Relaxed structures from a DFT study of an O vacancy holding one H in amorphous In-Ga-Mg oxide (In:Ga:Mg = 1:1:1)

They can include metastable forms and reference structures, such as a clean host or a free molecule. Learned potentials proposed many of the starting structures, and made any amorphous part.

A periodic cell (Ga22HIn22Mg22O87, charge +1), relaxed in r2SCAN:
154
Lattice="12.5103 0 0 0 12.5103 0 0 0 12.5103" pbc="T T T"
O 7.001 7.215 0.102
O 2.597 12.161 0.181
O 12.43 4.83 0.251
O 2.289 2.937 0.423
O 10.143 2.863 0.404
Ga 11.985 3.067 0.351
O 10.212 8.678 0.527
Mg 6.823 2.181 0.646
Ga 9.1 10.219 0.566
O 7.231 4.261 0.689
O 5.793 0.353 0.808
Mg 9.351 1.088 1.02
O 0.535 7.976 1.138
In 2.886 8.069 1.089
In 5.864 10.759 1.228
O 9.892 11.752 1.163
O 4.962 8.7 1.257
O 5.074 2.892 1.385
O 9.772 6.08 1.365
O 7.651 9.855 1.704
Mg 0.341 6.053 1.82
O 0.025 2.056 1.863
In 9.13 4.189 1.861
Mg 6.752 7.959 1.933
O 2.428 6.317 1.992
O 8.13 2.137 2.133
Mg 1.722 11.872 2.082
O 2.412 9.785 2.155
Mg 1.796 2.79 2.299
In 5.964 4.719 2.278
In 4.644 1.061 2.357
O 0.085 10.948 2.367
Mg 10.167 7.729 2.464
Ga 10.902 11.335 2.647
O 2.686 1.136 2.903
Mg 0.538 9.088 2.894
O 4.848 11.404 2.974
O 5.898 6.649 3.14
O 8.34 7.816 3.254
Ga 11.584 2.004 3.448
O 10.544 3.514 3.381
O 11.851 7.098 3.397
O 1.435 4.327 3.495
O 7.703 4.532 3.523
O 10.305 9.764 3.482
Ga 3.478 10.255 3.544
O 10.648 0.404 3.646
O 4.326 4.43 3.553
Ga 2.837 5.54 3.56
Ga 7.578 1.81 3.812
O 7.732 12.429 3.81
O 5.712 1.931 4.04
Ga 7.802 6.294 4.138
Mg 8.316 9.617 4.108
O 2.188 11.449 4.23
Mg 6.132 11.654 4.496
O 3.936 9.02 4.744
Ga 4.811 3.318 4.909
O 0.031 2.049 5.045
O 0.797 9.194 4.966
In 2.948 0.682 5.078
O 9.466 5.988 5.138
O 3.042 6.458 5.133
Ga 11.311 6.561 5.074
In 5.081 7.235 5.064
In 9.252 0.021 5.215
O 8.663 2.177 5.271
In 9.917 3.942 5.313
Mg 11.21 9.622 5.294
O 6.663 9.975 5.258
O 3.156 2.661 5.498
In 1.104 3.806 5.496
O 6.942 6.724 5.702
O 4.658 12.113 5.68
O 11.889 4.957 5.827
Ga 1.248 10.877 5.781
O 9.366 10.541 5.941
In 2.313 8.178 6.191
O 11.107 7.936 6.287
O 11.979 11.304 6.259
Mg 4.688 9.991 6.361
O 5.349 3.948 6.495
Mg 12.342 0.934 6.646
O 1.658 0.191 6.684
O 7.377 0.24 6.77
Mg 8.584 6.819 6.849
H 10.172 0.571 6.86
O 2.631 10.219 6.904
Mg 7.569 10.378 7.019
O 4.565 8.018 7.059
Ga 5.586 0.166 7.219
O 9.716 3.551 7.347
O 2.106 4.238 7.268
Mg 3.701 3.115 7.451
In 8.541 1.832 7.629
O 7.957 8.497 7.778
In 10.436 11.107 7.756
O 1.255 7.398 7.884
O 5.635 10.886 7.866
O 4.302 1.215 8.012
Ga 6.292 4.251 8.06
O 9.947 6.16 8.133
O 12.049 2.278 8.198
O 7.274 5.78 8.228
Ga 1.586 5.577 8.306
In 11.574 7.415 8.299
Ga 11.149 3.968 8.435
In 6.108 7.618 8.373
In 2.552 11.851 8.396
O 6.912 2.624 8.593
O 8.589 11.073 8.71
O 12.4 5.29 8.914
O 10.967 9.375 8.989
O 4.658 4.006 9.073
O 11.563 11.997 9.326
O 9.463 1.424 9.522
Ga 8.856 5.699 9.543
O 1.479 9.976 9.503
Mg 5.328 1.926 9.573
O 1.493 0.599 9.742
Ga 12.206 1.206 9.681
In 8.658 9.144 9.706
Ga 5.546 10.855 9.746
O 2.479 6.013 9.857
O 6.37 9.179 9.889
Mg 1.767 7.918 9.984
Ga 12.245 10.387 9.953
O 3.755 11.442 10.016
O 6.2 0.088 10.11
O 10.466 4.353 10.177
Ga 4.14 5.392 10.189
O 5.398 6.736 10.215
In 8.285 12.399 10.398
O 9.056 7.273 10.53
O 7.838 4.569 10.58
O 12.373 7.482 10.754
Mg 12.033 5.492 10.942
In 9.105 2.963 10.975
O 4.16 1.882 11.212
O 8.631 10.53 11.347
O 12.434 1.983 11.373
In 2.368 10.521 11.407
O 3.029 8.511 11.536
Mg 4.748 0.011 11.641
In 1.983 1.365 11.594
In 5.434 8.379 11.65
Mg 6.575 5.46 11.755
O 0.071 10.244 11.753
O 5.233 10.557 11.787
O 4.608 4.897 11.912
O 8.137 1.341 11.953
Ga 11.996 8.561 12.279
Mg 8.976 7.104 12.449
Ga 4.005 3.289 12.452

A periodic cell (Ga22HIn22Mg22O87, charge +1), relaxed in HSE06:
154
Lattice="12.5103 0 0 0 12.5103 0 0 0 12.5103" pbc="T T T"
O 6.982 7.206 0.096
O 12.427 4.827 0.244
O 2.575 12.14 0.172
O 2.302 2.917 0.428
O 10.143 2.862 0.403
Ga 11.986 3.063 0.352
O 10.208 8.682 0.522
Ga 9.104 10.23 0.547
Mg 6.826 2.18 0.657
O 7.223 4.252 0.701
O 5.78 0.349 0.812
Mg 9.343 1.089 1.013
O 0.534 7.99 1.14
In 2.878 8.078 1.093
O 4.949 8.693 1.238
In 5.847 10.755 1.214
O 9.885 11.754 1.18
O 5.074 2.891 1.387
O 9.741 6.081 1.362
O 7.629 9.843 1.621
Mg 0.343 6.074 1.794
O 0.02 2.073 1.878
In 9.131 4.187 1.861
Mg 6.754 7.968 1.923
O 2.418 6.334 1.997
O 8.132 2.132 2.139
Mg 1.728 11.856 2.081
O 2.417 9.782 2.17
Mg 1.802 2.771 2.303
In 5.976 4.718 2.289
In 4.657 1.064 2.365
Mg 10.158 7.732 2.45
O 0.083 10.958 2.379
Ga 10.898 11.338 2.66
O 2.705 1.12 2.905
Mg 0.538 9.098 2.891
O 4.859 11.393 2.966
O 5.911 6.655 3.132
O 8.342 7.835 3.262
O 10.522 3.498 3.39
O 11.834 7.093 3.373
Ga 11.576 2.001 3.458
O 1.472 4.305 3.506
O 7.711 4.548 3.508
O 10.315 9.768 3.5
O 4.344 4.451 3.558
Ga 2.844 5.542 3.552
Ga 3.485 10.259 3.552
O 10.651 0.397 3.671
Ga 7.584 1.817 3.823
O 7.732 12.445 3.843
O 5.718 1.953 4.027
Ga 7.805 6.303 4.13
Mg 8.363 9.584 4.205
O 2.201 11.45 4.241
Mg 6.144 11.623 4.483
O 3.963 9.033 4.747
Ga 4.802 3.32 4.904
Ga 11.298 6.559 5.046
O 0.817 9.188 4.964
In 2.963 0.671 5.091
O 0.024 2.053 5.057
O 9.457 5.984 5.145
O 3.06 6.486 5.109
In 5.089 7.245 5.053
In 9.248 0.032 5.235
O 8.66 2.194 5.284
In 9.928 3.949 5.321
Mg 11.235 9.624 5.295
O 6.687 9.974 5.277
O 3.16 2.646 5.492
In 1.095 3.802 5.487
O 6.939 6.727 5.688
O 4.681 12.116 5.665
O 11.89 4.96 5.778
Ga 1.258 10.868 5.778
O 9.375 10.546 5.947
In 2.328 8.174 6.191
O 11.119 7.93 6.26
O 11.996 11.289 6.274
Mg 4.701 9.987 6.366
O 5.337 3.957 6.486
Mg 12.357 0.925 6.648
O 1.671 0.175 6.692
O 7.39 0.265 6.799
H 10.189 0.563 6.856
Mg 8.552 6.817 6.856
O 2.635 10.207 6.903
Mg 7.573 10.388 7.037
O 4.574 8.019 7.053
Ga 5.593 0.17 7.208
O 2.093 4.24 7.249
O 9.754 3.539 7.347
Mg 3.695 3.12 7.439
In 8.523 1.867 7.636
O 7.936 8.501 7.786
In 10.445 11.105 7.755
O 1.248 7.387 7.866
O 5.641 10.895 7.864
O 4.33 1.238 7.992
Ga 6.259 4.27 8.053
O 9.915 6.198 8.144
O 12.068 2.246 8.225
O 7.242 5.795 8.243
Ga 1.571 5.571 8.299
In 11.568 7.407 8.256
In 6.093 7.637 8.386
In 2.52 11.804 8.406
Ga 11.164 3.914 8.47
O 6.908 2.666 8.605
O 8.606 11.07 8.707
O 12.379 5.288 8.889
O 10.98 9.362 8.964
O 4.634 4.026 9.061
O 11.565 11.985 9.329
O 9.424 1.438 9.519
Ga 8.835 5.732 9.545
O 1.474 9.974 9.501
Mg 5.324 1.929 9.561
Ga 12.236 1.175 9.7
In 8.653 9.154 9.7
Ga 5.541 10.859 9.741
O 1.508 0.569 9.763
O 2.455 6.003 9.854
O 6.368 9.189 9.898
Ga 12.237 10.369 9.947
Mg 1.744 7.903 10.004
O 3.752 11.429 9.999
O 6.202 0.085 10.111
O 10.484 4.327 10.186
Ga 4.122 5.401 10.188
O 5.351 6.767 10.208
In 8.282 12.408 10.388
O 9.034 7.299 10.537
O 7.867 4.597 10.606
O 12.367 7.472 10.768
Mg 12.027 5.49 10.935
In 9.1 2.97 10.98
O 4.159 1.876 11.207
O 8.672 10.554 11.322
O 12.452 1.963 11.386
In 2.367 10.517 11.394
O 3.002 8.517 11.548
Mg 4.76 0.013 11.633
In 1.994 1.351 11.607
In 5.434 8.381 11.651
O 0.07 10.228 11.737
Mg 6.572 5.446 11.771
O 5.216 10.557 11.783
O 4.609 4.879 11.891
O 8.135 1.349 11.95
Ga 11.992 8.558 12.281
Mg 8.956 7.11 12.45
Ga 4.012 3.278 12.452

A periodic cell (Ga22HIn22Mg22O87, charge -1), relaxed in r2SCAN:
154
Lattice="12.5103 0 0 0 12.5103 0 0 0 12.5103" pbc="T T T"
O 7.01 7.204 0.084
O 2.584 12.199 0.107
O 12.449 4.838 0.309
O 2.277 2.928 0.373
O 10.128 2.885 0.429
Ga 11.982 3.073 0.402
O 10.242 8.653 0.521
Ga 9.163 10.22 0.562
Mg 6.796 2.202 0.66
O 7.224 4.254 0.684
O 5.771 0.352 0.792
Mg 9.354 1.104 0.993
In 2.952 8.187 1.118
O 0.598 7.988 1.204
O 5.033 8.735 1.231
In 5.873 10.768 1.236
O 9.895 11.779 1.165
O 9.703 6.066 1.346
O 5.045 2.912 1.411
O 7.693 9.863 1.688
O 0.019 2.024 1.868
In 9.153 4.165 1.917
Mg 0.508 5.98 1.92
Mg 6.833 7.973 1.903
O 2.64 6.393 1.958
Mg 1.72 11.937 1.989
O 8.118 2.094 2.122
O 2.471 9.914 2.152
O 0.087 11.006 2.194
Mg 1.788 2.761 2.266
In 5.976 4.819 2.26
In 4.654 1.045 2.374
Mg 10.218 7.675 2.446
Ga 10.941 11.396 2.651
O 2.688 1.101 2.82
Mg 0.551 9.213 2.851
O 4.897 11.416 3.02
O 5.91 6.776 3.145
O 1.52 4.417 3.269
O 8.41 7.834 3.281
O 10.602 3.478 3.398
O 11.838 6.941 3.376
O 10.389 9.761 3.395
O 7.692 4.576 3.463
Ga 2.98 5.599 3.528
Ga 11.716 2.011 3.565
O 4.457 4.491 3.644
Ga 3.442 10.411 3.631
O 10.742 0.408 3.715
Ga 7.605 1.623 3.773
O 7.849 12.244 3.79
Mg 8.366 9.789 3.937
O 5.748 1.808 4.031
Ga 7.928 6.269 4.152
O 2.031 11.494 4.234
O 3.761 8.999 4.726
Mg 6.145 11.72 4.659
O 0.675 2.064 4.801
Ga 4.996 3.28 4.915
O 0.712 9.172 4.878
In 2.673 0.815 5.037
In 5.584 7.893 4.975
O 9.527 5.806 5.148
Ga 11.337 6.413 5.052
O 6.566 9.803 5.068
O 2.443 6.186 5.182
In 9.32 0.07 5.332
O 8.486 2.174 5.262
Mg 11.091 9.532 5.282
In 9.976 3.735 5.404
In 1.368 4.099 5.38
O 3.312 2.715 5.476
O 4.377 12.014 5.646
H 10.971 2.085 5.675
O 7.083 6.736 5.704
O 9.251 10.454 5.849
Ga 1.101 10.867 5.768
O 11.99 4.878 5.88
In 2.171 8.07 6.042
O 11.051 7.819 6.241
O 11.846 11.146 6.216
O 7.053 12.423 6.417
O 5.562 3.807 6.526
Mg 4.332 10.024 6.49
Mg 12.459 1.417 6.61
O 1.502 0.181 6.725
Mg 8.716 6.814 6.829
O 2.4 10.128 6.924
Mg 7.477 10.373 6.937
O 4.645 8.043 6.964
Ga 5.398 0.099 7.142
O 2.161 4.149 7.346
Mg 3.832 3.126 7.433
O 9.589 3.59 7.492
In 8.821 1.617 7.672
O 7.956 8.486 7.742
In 10.333 11.256 7.696
O 1.252 7.359 7.875
O 5.47 10.831 7.862
O 4.313 1.25 8.02
Ga 6.542 4.092 8.072
O 7.358 5.736 8.206
O 10.029 6.118 8.157
O 11.999 2.379 8.294
Ga 1.606 5.53 8.312
In 11.609 7.429 8.265
In 6.136 7.555 8.321
In 2.323 11.792 8.437
Ga 11.103 4.078 8.459
O 7.125 2.423 8.619
O 8.48 11.097 8.703
O 10.89 9.344 8.943
O 12.442 5.294 8.992
O 4.851 3.943 9.064
O 11.478 11.927 9.344
Ga 8.864 5.69 9.544
O 1.402 9.937 9.506
Mg 5.408 1.87 9.555
Ga 11.893 1.212 9.746
In 8.645 9.159 9.657
Ga 5.489 10.846 9.734
O 1.291 0.559 9.754
O 9.764 1.389 9.773
O 2.587 6.008 9.801
O 6.352 9.174 9.854
Ga 12.148 10.329 9.943
Mg 1.789 7.882 9.989
O 3.675 11.442 9.984
O 6.189 0.046 10.132
Ga 4.234 5.331 10.126
O 10.432 4.449 10.242
O 5.448 6.717 10.19
In 8.285 12.398 10.428
O 7.794 4.532 10.534
O 9.014 7.281 10.503
O 12.422 7.468 10.813
In 9.111 3 11.018
Mg 12.043 5.493 10.998
O 4.157 1.88 11.172
O 8.678 10.52 11.343
O 12.373 2.023 11.398
In 2.293 10.534 11.391
In 1.924 1.403 11.5
O 3.026 8.54 11.536
Mg 4.679 0.002 11.641
In 5.454 8.383 11.619
Mg 6.584 5.444 11.742
O 0.032 10.226 11.745
O 5.219 10.562 11.774
O 8.095 1.366 11.943
O 4.628 4.862 11.875
Ga 12.05 8.537 12.329
Ga 4.006 3.263 12.439
Mg 8.985 7.106 12.419

A periodic cell (Ga22HIn22Mg22O87, charge -1), relaxed in HSE06:
154
Lattice="12.5103 0 0 0 12.5103 0 0 0 12.5103" pbc="T T T"
O 6.995 7.206 0.083
O 2.57 12.184 0.095
O 12.456 4.824 0.305
O 2.287 2.904 0.369
O 10.13 2.88 0.427
Ga 11.985 3.062 0.405
O 10.235 8.657 0.52
Ga 9.161 10.226 0.564
Mg 6.792 2.212 0.666
O 7.206 4.263 0.701
O 5.76 0.347 0.8
Mg 9.334 1.106 0.989
In 2.946 8.198 1.129
O 0.584 8.009 1.226
O 5.022 8.735 1.213
In 5.86 10.766 1.232
O 9.884 11.785 1.182
O 9.703 6.051 1.315
O 5.038 2.909 1.408
O 7.678 9.865 1.666
O 0.015 2.033 1.884
In 9.157 4.165 1.913
Mg 0.505 5.99 1.91
Mg 6.827 7.976 1.899
O 2.622 6.413 1.965
Mg 1.731 11.937 1.985
O 8.117 2.109 2.119
O 2.476 9.917 2.171
O 0.085 11.046 2.203
Mg 1.793 2.747 2.262
In 5.985 4.83 2.276
In 4.664 1.048 2.381
Mg 10.228 7.649 2.42
Ga 10.934 11.414 2.668
O 2.701 1.091 2.822
Mg 0.559 9.259 2.84
O 4.895 11.409 3.012
O 5.909 6.791 3.146
O 1.543 4.398 3.274
O 8.428 7.821 3.258
O 10.586 3.462 3.404
O 7.705 4.595 3.449
O 11.816 6.898 3.359
O 10.396 9.773 3.4
Ga 2.973 5.601 3.521
Ga 11.708 2.003 3.577
O 4.463 4.513 3.642
Ga 3.445 10.418 3.653
O 10.736 0.402 3.757
Ga 7.6 1.651 3.772
O 7.833 12.28 3.779
Mg 8.39 9.752 3.94
O 5.747 1.845 4.016
Ga 7.947 6.274 4.154
O 2.032 11.498 4.25
Mg 6.155 11.684 4.642
O 3.767 9.004 4.742
O 0.671 2.06 4.813
Ga 4.979 3.293 4.91
O 0.714 9.182 4.858
In 2.671 0.812 5.044
Ga 11.329 6.401 5.038
In 5.596 7.897 4.982
O 6.604 9.779 5.032
O 9.525 5.796 5.166
O 2.435 6.198 5.168
In 9.257 0.078 5.345
O 8.486 2.186 5.263
Mg 11.095 9.541 5.282
In 9.988 3.732 5.408
In 1.363 4.094 5.372
O 3.308 2.706 5.47
O 4.378 12.001 5.628
H 10.978 2.09 5.694
O 7.092 6.737 5.691
Ga 1.099 10.866 5.77
O 11.996 4.873 5.856
O 9.261 10.47 5.852
In 2.138 8.069 6.012
O 11.081 7.819 6.212
O 11.857 11.118 6.254
O 7.051 12.38 6.387
O 5.548 3.833 6.512
Mg 4.314 10.007 6.511
Mg 12.469 1.414 6.619
O 1.51 0.171 6.736
Mg 8.686 6.791 6.848
O 2.384 10.11 6.927
Mg 7.485 10.362 6.927
O 4.686 8.046 6.966
Ga 5.403 0.086 7.115
O 2.158 4.158 7.329
Mg 3.834 3.134 7.425
O 9.629 3.603 7.497
In 8.874 1.648 7.707
In 10.331 11.27 7.696
O 7.95 8.486 7.751
O 1.235 7.354 7.852
O 5.465 10.832 7.856
O 4.363 1.273 7.987
Ga 6.528 4.096 8.055
O 7.347 5.735 8.221
O 10.016 6.157 8.172
In 11.604 7.436 8.222
O 12.006 2.354 8.315
Ga 1.601 5.534 8.301
In 6.14 7.567 8.34
In 2.284 11.75 8.447
Ga 11.128 4.052 8.487
O 7.146 2.444 8.606
O 8.493 11.095 8.708
O 10.894 9.33 8.943
O 12.443 5.291 8.989
O 4.85 3.955 9.054
O 11.475 11.917 9.348
Mg 5.423 1.867 9.536
O 1.39 9.932 9.512
Ga 8.867 5.704 9.555
In 8.649 9.166 9.654
Ga 5.484 10.849 9.725
O 1.296 0.539 9.766
Ga 11.911 1.189 9.763
O 9.756 1.39 9.793
O 2.587 6.014 9.782
O 6.351 9.184 9.862
Ga 12.135 10.316 9.947
Mg 1.771 7.869 10.017
O 3.668 11.428 9.966
O 6.195 0.041 10.128
Ga 4.231 5.337 10.118
O 10.441 4.442 10.244
O 5.426 6.737 10.191
In 8.283 12.397 10.432
O 8.992 7.298 10.509
O 7.822 4.55 10.565
O 12.427 7.458 10.845
In 9.114 3.005 11.029
Mg 12.041 5.495 11.002
O 4.158 1.872 11.16
O 8.698 10.533 11.339
O 12.385 1.999 11.411
In 2.291 10.531 11.381
In 1.934 1.388 11.501
Mg 4.693 0.004 11.635
In 5.46 8.39 11.62
O 3.001 8.55 11.556
O 0.031 10.214 11.739
Mg 6.579 5.441 11.753
O 5.215 10.565 11.772
O 8.085 1.376 11.939
O 4.626 4.846 11.854
Ga 12.046 8.536 12.34
Ga 4.011 3.251 12.431
Mg 8.968 7.11 12.418

A periodic cell (Ga22In22Mg22O88), relaxed in r2SCAN:
154
Lattice="12.5103 0 0 0 12.5103 0 0 0 12.5103" pbc="T T T"
O 7.005 7.201 0.069
O 2.593 12.182 0.119
O 12.424 4.813 0.282
O 2.263 2.909 0.355
O 10.107 2.856 0.422
Ga 11.956 3.052 0.366
O 10.225 8.631 0.512
Ga 9.13 10.188 0.542
Mg 6.775 2.172 0.661
O 7.178 4.241 0.711
O 5.748 0.338 0.811
Mg 9.327 1.072 1.005
In 2.935 8.089 1.097
O 9.896 11.741 1.119
O 0.585 7.929 1.172
O 5.01 8.697 1.239
In 5.858 10.749 1.227
O 9.686 6.04 1.344
O 5.012 2.888 1.424
O 7.673 9.853 1.691
O 0.026 2.024 1.843
In 9.101 4.146 1.882
Mg 0.454 5.963 1.889
Mg 6.817 7.95 1.885
O 2.562 6.335 2.007
Mg 1.734 11.903 2.006
O 8.093 2.085 2.132
O 2.458 9.84 2.106
Mg 1.799 2.754 2.238
O 0.12 10.949 2.245
In 5.934 4.767 2.299
In 4.625 1.032 2.389
Mg 10.193 7.653 2.429
Ga 10.955 11.342 2.579
Mg 0.563 9.116 2.838
O 2.657 1.099 2.891
O 4.861 11.381 3.007
O 5.954 6.731 3.161
O 1.446 4.321 3.343
O 8.389 7.818 3.258
O 10.537 3.468 3.392
O 11.833 6.974 3.364
O 10.367 9.753 3.389
Ga 11.656 2.012 3.468
O 7.676 4.519 3.506
O 10.706 0.4 3.582
Ga 2.862 5.546 3.593
Ga 3.439 10.3 3.568
O 4.381 4.488 3.652
Ga 7.571 1.703 3.808
O 7.739 12.306 3.778
Mg 8.372 9.698 3.958
O 5.713 1.851 4.056
Ga 7.868 6.26 4.122
O 2.114 11.436 4.248
Mg 6.109 11.661 4.586
O 3.805 8.966 4.723
Ga 4.871 3.282 4.928
O 0.791 9.097 4.851
O 0.184 2.093 5.014
Ga 11.341 6.451 5.045
In 5.588 7.873 4.992
In 2.778 0.702 5.12
O 9.502 5.897 5.098
O 6.588 9.815 5.109
In 9.327 12.465 5.136
O 8.631 2.122 5.245
O 2.376 6.142 5.241
Mg 11.145 9.484 5.241
In 9.904 3.858 5.337
In 1.221 3.974 5.445
O 3.19 2.664 5.483
O 7.071 6.717 5.71
O 4.518 12.042 5.694
O 9.271 10.452 5.832
Ga 1.156 10.776 5.752
O 11.885 4.873 5.86
In 2.23 8.03 6.088
O 11.926 10.983 6.244
O 11.064 7.823 6.26
O 5.453 3.809 6.529
Mg 4.406 10.031 6.493
O 7.271 0.12 6.635
O 1.494 0.125 6.706
Mg 12.247 1.146 6.711
Mg 8.707 6.838 6.818
O 10.307 0.577 6.864
O 2.476 10.107 6.925
O 4.642 8.041 6.977
Mg 7.537 10.369 6.978
Ga 5.519 0.138 7.199
O 9.662 3.548 7.376
O 2.1 4.127 7.359
Mg 3.749 3.095 7.463
In 8.649 1.695 7.601
O 7.957 8.484 7.746
In 10.427 11.108 7.703
O 5.589 10.847 7.839
O 1.261 7.36 7.902
O 4.332 1.242 8.012
Ga 6.412 4.151 8.074
O 9.983 6.113 8.14
O 7.314 5.736 8.217
O 12.053 2.373 8.315
Ga 1.591 5.525 8.317
In 11.599 7.39 8.288
In 6.13 7.56 8.34
Ga 11.115 4.022 8.437
In 2.316 11.745 8.437
O 7.049 2.517 8.633
O 8.559 11.078 8.676
O 12.403 5.304 8.953
O 10.92 9.308 8.993
O 4.762 3.958 9.08
O 11.464 11.909 9.397
Ga 8.85 5.676 9.539
O 1.41 9.936 9.524
O 9.638 1.395 9.645
Mg 5.379 1.887 9.569
O 1.311 0.54 9.741
Ga 11.921 1.187 9.726
In 8.658 9.143 9.663
Ga 5.508 10.839 9.723
O 2.523 5.98 9.845
O 6.352 9.167 9.857
Mg 1.77 7.871 9.986
Ga 12.165 10.327 9.993
O 3.697 11.411 9.961
O 6.198 0.044 10.111
O 10.426 4.394 10.203
Ga 4.181 5.343 10.161
O 5.41 6.715 10.195
In 8.3 12.383 10.396
O 9.026 7.267 10.496
O 7.807 4.55 10.581
O 12.4 7.445 10.796
In 9.087 2.964 10.987
Mg 12.028 5.47 10.968
O 4.159 1.865 11.181
O 8.635 10.502 11.33
O 12.35 1.964 11.397
In 2.336 10.502 11.409
In 1.918 1.372 11.499
O 3.031 8.499 11.531
In 5.44 8.371 11.617
Mg 4.69 12.503 11.637
Mg 6.56 5.435 11.762
O 0.062 10.196 11.784
O 5.198 10.549 11.776
O 8.087 1.339 11.944
O 4.604 4.864 11.9
Ga 12.033 8.503 12.314
Ga 3.994 3.252 12.437
Mg 8.976 7.074 12.405

A periodic cell (Ga22HIn22Mg22O87, charge +1), relaxed in r2SCAN:
154
Lattice="12.5103 0 0 0 12.5103 0 0 0 12.5103" pbc="T T T"
O 7.004 7.219 0.121
O 2.599 12.214 0.146
O 12.398 4.87 0.23
O 10.133 2.915 0.34
Ga 11.987 3.097 0.31
O 2.254 2.919 0.401
O 10.227 8.689 0.533
Mg 6.829 2.177 0.636
Ga 9.127 10.236 0.57
O 5.803 0.348 0.786
O 7.241 4.251 0.765
Mg 9.383 1.118 0.933
In 2.906 8.028 1.147
O 9.904 11.784 1.145
O 0.523 7.972 1.224
In 5.876 10.757 1.226
O 4.975 8.677 1.301
O 5.067 2.882 1.39
O 9.747 6.114 1.372
O 7.663 9.854 1.67
O 12.502 2.101 1.829
In 9.169 4.202 1.829
Mg 0.331 6.04 1.87
O 2.447 6.264 2.038
Mg 6.784 7.973 1.951
Mg 1.755 11.922 2.043
O 8.144 2.062 2.123
O 2.457 9.826 2.095
In 4.629 1.034 2.329
Mg 1.773 2.779 2.296
O 0.107 11.043 2.307
In 6.011 4.668 2.363
Mg 10.198 7.738 2.503
Ga 10.918 11.379 2.638
O 2.677 1.133 2.887
Mg 0.585 9.222 2.853
O 4.904 11.408 2.995
O 5.965 6.626 3.156
O 8.37 7.89 3.301
Ga 11.596 2.027 3.441
O 10.55 3.535 3.412
O 10.391 9.763 3.436
O 11.794 6.906 3.451
Ga 3.521 10.26 3.518
O 10.66 0.436 3.642
O 1.453 4.283 3.57
O 4.397 4.374 3.633
O 7.829 4.574 3.577
Ga 2.876 5.466 3.603
Ga 7.605 1.543 3.753
O 7.88 12.207 3.904
O 5.735 1.779 4.021
Ga 7.814 6.369 4.144
Mg 8.327 9.742 4.13
O 2.196 11.421 4.192
Mg 6.153 11.683 4.612
O 3.9 8.983 4.71
Ga 4.894 3.195 4.945
O 0.815 9.142 4.888
O 0.173 1.978 4.955
In 2.921 0.666 5.06
In 5.104 7.256 5.066
In 9.504 3.914 5.16
O 9.461 5.992 5.231
O 3.088 6.402 5.159
Ga 11.319 6.46 5.152
O 8.449 2.148 5.265
Mg 11.194 9.562 5.282
O 6.584 9.924 5.284
In 9.419 0.006 5.366
O 3.211 2.624 5.535
In 1.093 3.756 5.572
O 6.936 6.688 5.721
Ga 1.281 10.796 5.732
O 4.574 12.048 5.702
O 9.347 10.372 5.93
O 11.913 4.959 6.135
In 2.307 8.118 6.147
O 11.997 11.214 6.215
O 11.21 7.9 6.3
Mg 12.376 0.721 6.426
Mg 4.654 9.954 6.358
O 5.467 3.824 6.523
O 1.683 0.091 6.664
O 7.22 0.14 6.732
Mg 8.541 6.877 6.858
O 2.596 10.126 6.905
Mg 7.523 10.373 7.014
O 4.566 7.984 7.058
O 9.866 3.389 7.213
Ga 5.471 0.104 7.258
O 2.122 4.188 7.329
Mg 3.754 3.095 7.475
In 8.567 1.641 7.577
In 10.384 11.155 7.734
H 11.144 2.295 7.771
O 7.911 8.495 7.817
O 1.325 7.406 7.9
O 5.545 10.826 7.908
O 12.026 1.927 7.989
Ga 10.955 4.638 8.027
O 4.324 1.251 8.067
Ga 6.393 4.184 8.089
O 9.957 6.243 8.106
O 7.33 5.757 8.243
Ga 1.615 5.578 8.311
In 11.663 7.539 8.315
In 6.08 7.615 8.407
In 2.423 11.726 8.431
O 7.088 2.587 8.68
O 8.53 11.085 8.714
O 12.408 5.403 8.919
O 10.924 9.381 8.997
O 4.753 3.984 9.082
O 11.442 11.898 9.431
O 9.653 1.396 9.542
O 1.448 9.944 9.536
Mg 5.394 1.91 9.595
Ga 8.809 5.732 9.6
O 1.35 0.549 9.713
Ga 12.009 1.125 9.693
In 8.629 9.174 9.719
Ga 5.501 10.845 9.776
O 2.516 5.976 9.865
O 6.35 9.18 9.942
O 10.357 4.495 10.001
Mg 1.803 7.884 10.024
Ga 12.211 10.342 10.012
O 3.701 11.448 10.024
O 6.193 0.059 10.15
Ga 4.181 5.355 10.191
O 5.402 6.729 10.233
In 8.298 12.41 10.397
O 9.064 7.307 10.533
O 7.791 4.588 10.646
O 12.387 7.501 10.781
In 9.125 3.001 10.861
Mg 11.968 5.508 10.91
O 4.141 1.894 11.195
O 12.391 2.056 11.289
O 8.639 10.551 11.356
In 1.947 1.386 11.496
In 2.379 10.498 11.464
O 3.02 8.475 11.585
Mg 4.69 0.015 11.652
In 5.418 8.365 11.684
Mg 6.559 5.451 11.839
O 0.102 10.222 11.803
O 5.129 10.543 11.822
O 8.14 1.398 11.887
O 4.605 4.88 11.929
Ga 12.017 8.545 12.329
Ga 3.981 3.275 12.464
Mg 8.974 7.143 12.456
